## ScPtIn in No. 157
PBE results
density of states N(E) averaged over approximately EF ± 0.4 eV: 0.558 states/eV per atom